Simulation summary

O vacancy with added F near the interface of amorphous SiO2 on β-Ga2O3(-201), 1.0 Å inside β-phase Ga2O3 from interface #1 by HISS (remark: one site in one model; the same calculation in HSE06 missed its lab check) => (+1/0) charge transition level above the VBM of β-Ga2O3 4.87 eV, (0/-1) charge transition level above the VBM of β-Ga2O3 5.25 eV